Simulation summary

Formula; System; Theory; Remark; (+1/0) charge transition level above the VBM of ZnO [eV]
an O vacancy near the interface of amorphous Al2O3 on ZnO(11-20); 0.5 Å into the ZnO from interface 1, at a site bonded to 1 Al + 3 Zn; r²SCAN; "one site in one model; a metastable level in HSE06; the same calculation in HSE06 missed its lab check"; 0.94